DFT results

rock-salt TiC in Fm-3m; MS2; electronic DOS in a window of about ±0.4 eV centered on the Fermi energy: 0.136 states/eV per atom
tungsten (W); PBE; electronic DOS in a window of about ±0.4 eV centered on the Fermi energy: 0.480 states/eV per atom
Ti$_{3}$ZrN$_{4}$ in #221; PBE; electronic DOS in a window of about ±0.4 eV centered on the Fermi energy: 0.435 states/eV per atom; E$_{mix}$ (ref. TiN and ZrN, both Fm$\bar{3}$m): 56.91 meV/atom
KNa in Pm-3m; PBEsol; electronic DOS in a window of about ±0.4 eV centered on the Fermi energy: 0.599 states/eV per atom; Hill shear modulus: 2.30 GPa; Young's modulus (Voigt–Reuss–Hill average): 6.03 GPa; highest Γ-point phonon frequency of the simulation cell: 105.5 cm^-1; mixing energy relative to Na and K in the Im$\bar{3}$m structure: 18.88 meV/atom; speed of sound (longitudinal, polycrystalline): 2.918 km/s
Ga$_{3}$Ru$_{2}$Ni in #164; LDA; electronic DOS in a window of about ±0.4 eV centered on the Fermi energy: 0.287 states/eV per atom
Al$_{2}$TiTa in #123, 1/1 SL; PBEsol; electronic DOS in a window of about ±0.4 eV centered on the Fermi energy: 0.678 states/eV per atom; Hill shear modulus: 70.51 GPa; Young's modulus (Voigt–Reuss–Hill average): 181.5 GPa; C$_{11}$: 287.9 GPa; C$_{12}$: 52.56 GPa; C$_{13}$: 98.19 GPa
Sn$_{2}$SbAs in #123; AM05 (remark: doubtful); electronic DOS in a window of about ±0.4 eV centered on the Fermi energy: 0.402 states/eV per atom
body-centered cubic vanadium; AM05; electronic DOS in a window of about ±0.4 eV centered on the Fermi energy: 1.627 states/eV per atom
IrAl$_{2}$ in #123; r²SCAN+rVV10; electronic DOS in a window of about ±0.4 eV centered on the Fermi energy: 0.285 states/eV per atom
Ca3Ag in Pm-3m; PW91 (remark: doubtful); electronic DOS in a window of about ±0.4 eV centered on the Fermi energy: 0.940 states/eV per atom
AlB2-type ZrB2 in P6/mmm; r2SCAN; electronic DOS in a window of about ±0.4 eV centered on the Fermi energy: 0.095 states/eV per atom
TaHfC$_{2}$ in #123; r2SCAN; electronic DOS in a window of about ±0.4 eV centered on the Fermi energy: 0.238 states/eV per atom
Mg$_{2}$Ca in #191; PBE; electronic DOS in a window of about ±0.4 eV centered on the Fermi energy: 0.744 states/eV per atom
VHf$_{2}$B$_{6}$ in #166; PBE; electronic DOS in a window of about ±0.4 eV centered on the Fermi energy: 0.253 states/eV per atom
PdSb2 in Pa-3; PBEsol; electronic DOS in a window of about ±0.4 eV centered on the Fermi energy: 0.337 states/eV per atom
iridium (Ir); PBE; electronic DOS in a window of about ±0.4 eV centered on the Fermi energy: 0.988 states/eV per atom
Nb$_{3}$HfC$_{4}$ in #221; PBEsol; electronic DOS in a window of about ±0.4 eV centered on the Fermi energy: 0.324 states/eV per atom; highest Γ-point phonon frequency of the simulation cell: 654.6 cm^-1
Hg$_{2}$CdLa$_{3}$ in #164; WC; electronic DOS in a window of about ±0.4 eV centered on the Fermi energy: 1.141 states/eV per atom
rock salt yttrium monosulfide; PBE; electronic DOS in a window of about ±0.4 eV centered on the Fermi energy: 0.438 states/eV per atom
Pb$_{3}$MgSe$_{4}$ in #221; LDA; electronic DOS in a window of about ±0.4 eV centered on the Fermi energy: 0.048 states/eV per atom; Hill shear modulus: 32.67 GPa; Young's modulus (Voigt–Reuss–Hill average): 82.92 GPa; highest Γ-point phonon frequency of the simulation cell: 115.0 cm^-1; Voigt-Reuss-Hill Poisson ratio ν$_{VRH}$: 0.269; speed of sound (longitudinal, polycrystalline): 3.667 km/s
AuMo in #221; PBE; electronic DOS in a window of about ±0.4 eV centered on the Fermi energy: 1.417 states/eV per atom; mixing energy relative to Mo and Au in the Im$\bar{3}$m structure: 589.1 meV/atom
alpha-MoB2 in P6/mmm; PBEsol; electronic DOS in a window of about ±0.4 eV centered on the Fermi energy: 0.464 states/eV per atom; Hill shear modulus: 174.2 GPa; Young's modulus (Voigt–Reuss–Hill average): 442.5 GPa; C$_{11}$: 626.0 GPa; C$_{12}$: 140.5 GPa; C$_{13}$: 236.6 GPa [measured: MoB2 (phase not stated): Young's modulus 569 GPa]
In$_{2}$AlSc in #123; PBEsol; electronic DOS in a window of about ±0.4 eV centered on the Fermi energy: 0.416 states/eV per atom; Hill shear modulus: 39.03 GPa; Young's modulus (Voigt–Reuss–Hill average): 99.35 GPa; highest Γ-point phonon frequency of the simulation cell: 244.9 cm^-1; E$_{mix}$ (ref. ScAl$_{3}$ and ScIn$_{3}$, both Pm$\bar{3}$m): 47.41 meV/atom; Voigt-Reuss-Hill Poisson ratio ν$_{VRH}$: 0.273
Ti$_{2}$CN in #123, 1/1 SL; r2SCAN; electronic DOS in a window of about ±0.4 eV centered on the Fermi energy: 0.299 states/eV per atom